DFT results

When trigonal GaSiTe$_3$ in P$\bar{3}$1m, trigonal is calculated with r²SCAN+rVV10, the hole mass (in the ab plane) is 0.36 m_e and the hole mass (along c) is 1.2 m_e. We ran r²SCAN+rVV10 on tetragonal Sr$_8$As$_5$I in I$\bar{4}$, tetragonal and found that its hole mass (in the ab plane) is 0.79 m_e and its hole mass (along c) is 0.96 m_e. We ran r²SCAN+rVV10 on MgCdSe2 in Cm and found that its hole mass (along b) is 0.49 m_e, its hole mass (at 21° from the normal to the ab plane) is 1.2 m_e and its hole mass (at 4° from [10−1]) is 2.7 m_e. We ran r²SCAN+rVV10 on monoclinic Pb$_2$SnS$_2$Cl$_2$ in C2/m, monoclinic and found that its hole mass (at 7° from the normal to the bc plane) is 0.39 m_e, its hole mass (along b) is 2.4 m_e and its hole mass (at 7° from c) is 2.5 m_e. We ran r²SCAN+rVV10 on triclinic C$_{12}$H$_9$ClN$_2$O$_4$ in P$\bar{1}$, triclinic and found that its hole mass (at 15° from a) is 0.82 m_e, its hole mass (at 17° from [11−1]) is 2.3 m_e and its hole mass (at 14° from [1−1−1]) is 8.4 m_e. We ran r²SCAN+rVV10 on monoclinic HgIn$_4$I$_2$Br$_2$ in C2/m, monoclinic and found that its hole mass (along b) is 0.15 m_e, its hole mass (at 2° from c) is 0.16 m_e and its hole mass (at 2° from the normal to the bc plane) is 6.0 m_e. We ran r²SCAN+rVV10 on RbK2TlBr4 in P2/m and found that its hole mass (at 13° from the normal to the ab plane) is 1.7 m_e, its hole mass (along b) is 5.5 m_e and its hole mass (at 13° from a) is 6.6 m_e. When monoclinic Cs$_2$Ru(NO)Cl$_5$·2H$_2$O in P2$_1$/c, monoclinic is calculated with r²SCAN, the hole mass (along b) is 14 m_e. We ran r²SCAN on rhombohedral Na$_4$Sn$_2$Si$_3$O$_{12}$ in R$\bar{3}$c, rhombohedral and found that its hole mass (in the ab plane) is 1.6 m_e and its hole mass (along c) is 6.7 m_e. When orthorhombic SrZnOS (strontium zinc oxysulfide) in Pnma, orthorhombic is calculated with r²SCAN, the hole mass (along b) is 0.89 m_e, the hole mass (along c) is 1.2 m_e and the hole mass (along a) is 3.2 m_e. When monoclinic Er$_5$Ru$_2$O$_{12}$ in C2/m, monoclinic is calculated with r²SCAN, the hole mass (along b) is 4.8 m_e and the hole mass (at 2° from c) is 17 m_e. When monoclinic Cs$_3$Ca$_2$NpS$_6$ in C2/m, monoclinic is calculated with r²SCAN+rVV10, the hole mass (at 8° from [101]) is 4.5 m_e, the hole mass (along b) is 12 m_e and the hole mass (at 18° from [10−1]) is 13 m_e. When K5AlW6O22 in C2 is calculated with r²SCAN, the hole mass (at 20° from a) is 26 m_e and the hole mass (along b) is 29 m_e. When triclinic CrSnSe$_2$ in P1, triclinic is calculated with r²SCAN, the hole mass (at 17° from [10−1]) is 0.48 m_e, the hole mass (at 3° from a) is 1.1 m_e and the hole mass (at 14° from the normal to the ac plane) is 4.2 m_e. When monoclinic C$_{13}$H$_{10}$N$_2$O in P2$_1$, monoclinic is calculated with r²SCAN+rVV10, the hole mass (at 2° from the normal to the bc plane) is 2.1 m_e, the hole mass (along b) is 3.2 m_e and the hole mass (at 2° from c) is 26 m_e. When C12H10CuN4O4 in P21/c is calculated with r²SCAN+rVV10, the hole mass (along b) is 7.0 m_e, the hole mass (at 5° from [101]) is 10 m_e and the hole mass (at 22° from a) is 24 m_e. When hexagonal K$_2$ZrSi$_3$O$_9$ in P6$_3$/m, hexagonal is calculated with r²SCAN, the hole mass (in the ab plane) is 9.2 m_e and the hole mass (along c) is 3.3 m_e. We ran r²SCAN+rVV10 on monoclinic Mg(NH$_3$)(H$_5$BN)$_2$ (magnesium amidoborane monoammoniate) in P2$_1$/c, monoclinic and found that its hole mass (along b) is 1.5 m_e, its hole mass (at 5° from [10−1]) is 14 m_e and its hole mass (at 10° from [101]) is 20 m_e. We ran r²SCAN on orthorhombic TlIn$_2$F$_7$ in Cmmm, orthorhombic and found that its hole mass (along c) is 3.8 m_e, its hole mass (along b) is 3.8 m_e and its hole mass (along a) is 12 m_e. We ran r²SCAN on monoclinic Sr$_2$InPuO$_6$ in P2$_1$/c, monoclinic and found that its hole mass (at 9° from the normal to the ab plane) is 3.0 m_e, its hole mass (along b) is 5.6 m_e and its hole mass (at 9° from a) is 10 m_e. When tetragonal Mg$_2$CdZnS$_4$ in I$\bar{4}$2m, tetragonal is calculated with r²SCAN, the hole mass (in the ab plane) is 1.1 m_e and the hole mass (along c) is 1.3 m_e. We ran r²SCAN on tetragonal Ag$_2$FeGeS$_4$ in I$\bar{4}$, tetragonal and found that its hole mass (in the ab plane) is 3.2 m_e and its hole mass (along c) is 2.4 m_e. When trigonal LiYCdBr$_6$ in P$\bar{3}$1c, trigonal is calculated with r²SCAN+rVV10, the hole mass (in the ab plane) is 7.7 m_e and the hole mass (along c) is 1.0 m_e. When rhombohedral Ba$_3$Mo$_2$O$_6$N$_2$ in R$\bar{3}$m, rhombohedral is calculated with r²SCAN, the hole mass (in the ab plane) is 8.6 m_e and the hole mass (along c) is 2.6 m_e. We ran r²SCAN+rVV10 on triclinic C$_{36}$H$_{30}$N$_4$ in P$\bar{1}$, triclinic and found that its hole mass (along a) is 9.6 m_e. When monoclinic C$_{10}$H$_{20}$ClNO$_3$ in Cc, monoclinic is calculated with r²SCAN+rVV10, the hole mass (at 7° from the normal to the bc plane) is 8.1 m_e, the hole mass (along b) is 17 m_e and the hole mass (at 7° from c) is 38 m_e. We ran r²SCAN+rVV10 on orthorhombic Sr$_2$ZnAsP in Cmc2$_1$, orthorhombic and found that its hole mass (along a) is 0.21 m_e, its hole mass (along b) is 0.79 m_e and its hole mass (along c) is 1.2 m_e. We ran r²SCAN+U on monoclinic Ac$_2$FeRhO$_6$ in P2$_1$/c, monoclinic and found that its hole mass (along b) is 2.8 m_e, its hole mass (at 9° from a) is 3.5 m_e and its hole mass (at 9° from the normal to the ab plane) is 4.8 m_e. We ran r²SCAN on monoclinic AgZrO(AsO$_4$) in C2/c, monoclinic and found that its hole mass (at 8° from [101]) is 6.1 m_e, its hole mass (at 12° from [10−1]) is 8.6 m_e and its hole mass (along b) is 37 m_e. When triclinic C$_{18}$H$_{18}$N$_4$O$_{10}$S$_2$ in P$\bar{1}$, triclinic is calculated with r²SCAN+rVV10, the hole mass (along [110]) is 2.5 m_e and the hole mass (at 22° from a) is 20 m_e. We ran r²SCAN+U on monoclinic RbSrCrO$_4$ in P2$_1$/m, monoclinic and found that its hole mass (along b) is 4.0 m_e. We ran r²SCAN+U on triclinic Mn$_3$Cr$_3$Te$_2$O$_{16}$ in P1, triclinic and found that its hole mass (along [110]) is 0.91 m_e and its hole mass (along [1−10]) is 2.0 m_e.